DFT results

Calculations on Ru substituting for Al at the Σ3 (111)[11̄0] symmetric tilt grain boundary in CsCl-type RuAl (1.62 solute atoms per nm²) with RPBE (remark: not checked against measurements) yield an energy of segregation from the same kind of site in bulk RuAl to the most stable site (negative if bound) of -0.52 eV.